First-principles data

When a Si dangling bond (backed by two Si and one Ge, a centre of the Pb family) near the interface of SiO2 on Si0.75Ge0.25(001) strained to Si (0.9 Å into the Si0.75Ge0.25 from interface 1, total charge 0, reaction: Si-H + H′2 → Si-H′ + HH′) is calculated with HISS + transition-state theory with a kT/h prefactor (remark: one path at one site in one model; the same calculation in HSE06 missed its lab check), the log10 of the zero-point-corrected forward rate per second (at 125 °C) is -20.9, the log10 of the zero-point-corrected forward rate per second (at 400 °C) is -6.9, the log10 of the zero-point-corrected reverse rate per second (at 125 °C) is -19.5 and the log10 of the zero-point-corrected reverse rate per second (at 400 °C) is -6.1.
When the oxygen vacancy (V_O) close to the interface of ZnO(11-20) with amorphous Al2O3 (2.1 Å into the amorphous Al2O3 from interface 1, total charge +1, reaction: H in the O vacancy → the vacancy + H on a nearby anion) is calculated with r2SCAN + transition-state theory with a kT/h prefactor (remark: one path at one site in one model; not checked against measurements), the log10 of the zero-point-corrected forward rate per second (at 125 °C) is -20.1 and the log10 of the zero-point-corrected forward rate per second (at 400 °C) is -6.4.
We ran HISS + transition-state theory with a kT/h prefactor on a regular Si-Si bond near the interface of Si4O5N2 on Si(001) (0.1 Å into the amorphous Si4O5N2 from interface 2, total charge 0, reaction: among the atoms of Si-Si + H2O, a step that breaks Si-Si and O-H and forms Si-H, Si-O and Si-H) (remark: one path at one site in one model; a more direct path may be much lower; not checked against measurements) and found that its log10 of the zero-point-corrected forward rate per second (at 125 °C) is -15.0, its log10 of the zero-point-corrected forward rate per second (at 400 °C) is -3.4, its log10 of the zero-point-corrected reverse rate per second (at 125 °C) is 4.8 and its log10 of the zero-point-corrected reverse rate per second (at 400 °C) is 8.3.
When a Si dangling bond (backed by two Ge and one O) near the interface of HfO2/SiO2 on Si0.75Ge0.25(001) strained to Si (0.4 Å into the Si0.75Ge0.25 from interface 4, the lower (001) face of Si0.75Ge0.25 against SiO2, total charge 0, reaction: among the atoms of Si• + H2S, a step that breaks Hf-S and forms Si-S and Hf-H) is calculated with HSE06 + transition-state theory with a kT/h prefactor (remark: one path at one site in one model; a more direct path may be much lower; not checked against measurements), the log10 of the zero-point-corrected forward rate per second (at 125 °C) is 5.6, the log10 of the zero-point-corrected forward rate per second (at 400 °C) is 8.8, the log10 of the zero-point-corrected reverse rate per second (at 125 °C) is 10.0 and the log10 of the zero-point-corrected reverse rate per second (at 400 °C) is 11.4.
We ran HISS + transition-state theory with a kT/h prefactor on an O vacancy near the interface of amorphous SiO2 on amorphous InGaZnO4 (model 2) (1.8 Å into the amorphous SiO2 from interface 1, total charge +1, reaction: among the atoms of Si-H-Si, a step that breaks In-O, In-O, Zn-O, O-Si and Si-H and forms In-O, In-O, Si-Si and O-H) (remark: one path at one site in one model; a more direct path may be much lower; more than one step, with one saddle converged; not checked against measurements) and found that its log10 of the zero-point-corrected forward rate per second (at 125 °C) is -34.8 and its log10 of the zero-point-corrected forward rate per second (at 400 °C) is -15.1.
When a Si dangling bond (backed by two C and one N) near the interface of nitrided SiO2 on 4H-SiC(11-20) (0.6 Å into the 4H-SiC from interface 1, total charge 0, reaction: Si-H + NH3 → Si-NH2 + H2) is calculated with r2SCAN+rVV10 + transition-state theory with a kT/h prefactor (remark: one path at one site in one model; a lower spin state wasn't relaxed; not checked against measurements), the log10 of the zero-point-corrected forward rate per second (at 125 °C) is -30.4, the log10 of the zero-point-corrected forward rate per second (at 400 °C) is -12.5, the log10 of the zero-point-corrected reverse rate per second (at 125 °C) is -41.7 and the log10 of the zero-point-corrected reverse rate per second (at 400 °C) is -19.2.
We ran RPBE + transition-state theory with a kT/h prefactor on V_O defect in the interface region of GeO2 on Ge(001) (1.9 Å into the amorphous GeO2 from interface 1, total charge 0, reaction: Ge-Ge + H2 → Ge-H + H-Ge) (remark: one path at one site in one model; not checked against measurements) and found that its log10 of the zero-point-corrected forward rate per second (at 125 °C) is -11.3, its log10 of the zero-point-corrected forward rate per second (at 400 °C) is -1.2, its log10 of the zero-point-corrected reverse rate per second (at 125 °C) is -2.8 and its log10 of the zero-point-corrected reverse rate per second (at 400 °C) is 3.8.
We ran RPBE + transition-state theory with a kT/h prefactor on a dangling orbital on nitrogen bridging two Si atoms close to where nitrided SiO2 meets the (001) face of silicon (1.9 Å into the amorphous SiO2 from interface 2, total charge 0, reaction: N-H + H′2 → N-H′ + HH′) (remark: one path at one site in one model; the same calculation in HSE06 missed its lab check) and found that its log10 of the zero-point-corrected forward rate per second (at 125 °C) is -31.5, its log10 of the zero-point-corrected forward rate per second (at 400 °C) is -13.1, its log10 of the zero-point-corrected reverse rate per second (at 125 °C) is -31.4 and its log10 of the zero-point-corrected reverse rate per second (at 400 °C) is -13.1.